DFT results

| compound | symmetry | functional | remark | result |
|---|---|---|---|---|
| orthorhombic Hf₂BC | Cmcm | DFT-r2SCAN | metallic, and in good metals electrons carry most of the heat | Pugh ratio (K/G) 1.32; speed of sound (longitudinal) 5.98 km s⁻¹; shear wave velocity 3.67 km s⁻¹; average elastic wave velocity vm 4.05 km s⁻¹; θD 515 K; theoretical minimum κL 1.4 W/m-K |
| WFe3 | Immm | DFT-r2SCAN | - | colour parameter L* 80; a* (CIELAB colour) 1; b* 2; C* (CIELAB color) 2 |
| monoclinic Fr₂HgTe₂ | C2/m | r²SCAN+rVV10 | - | mean Bader atomic volume of francium 45.9 Å³; mean Bader atomic volume of mercury 37.0 Å³; mean Bader atomic volume of tellurium 52.9 Å³ |
| monoclinic NdCoB₅O₁₀ | P2₁/c | r²SCAN+U | - | average Bader charge of Nd 2.33 e; average Bader charge of Co 1.46 e; average Bader charge of B 2.43 e; average Bader charge of O -1.59 e |
| triclinic Ba₄GeN₄ | P-1 | DFT-r2SCAN | - | elastic stiffness constant C44 18.7 GPa; elastic stiffness constant C55 24.0 GPa; elastic stiffness constant C66 18.3 GPa; elastic stiffness constant C14 -4.9 GPa; elastic stiffness constant C15 13.7 GPa; elastic stiffness constant C16 -4.0 GPa |
| monoclinic Ti₆C₂ON₃ | C2/m | DFT-r2SCAN | - | mean Bader atomic volume of titanium 7.9 Å³; mean Bader atomic volume of carbon 12.2 Å³; mean Bader atomic volume of oxygen 11.0 Å³; mean Bader atomic volume of nitrogen 11.5 Å³ |
| tetragonal ordered Hf₀.₅Zr₀.₅AgGe₂ | P4mm | DFT-r2SCAN | - | atomic volume 17.9 Å³ per atom |
| C18H14N2O3 | P-1 | r²SCAN+rVV10 | - | hole eff. mass (23° from [110]) 5.5 m_0; hole eff. mass (10° from [10−1]) 18 m_0 |
| rhombohedral La₂Ga₂Se | R-3m | r²SCAN+rVV10 | - | mean Bader atomic volume of lanthanum 23.6 Å³; mean Bader atomic volume of gallium 23.8 Å³; mean Bader atomic volume of selenium 33.0 Å³ |
| Ti11Ir4Ga9 | Cmmm | DFT-r2SCAN | - | theoretical band gap 0.00 eV |
| NaTlPtO4 | Imma | r²SCAN shifted to the HSE06 gap | - | refractive index na at 589 nm 2.47; nb(589 nm) 2.33; index of refraction for c-polarized light (589 nm) 2.43 |
| monoclinic K₃Ce₂TiS₆ | C2/m | r²SCAN+rVV10 | - | effective mass of electrons 3.50 m_0 |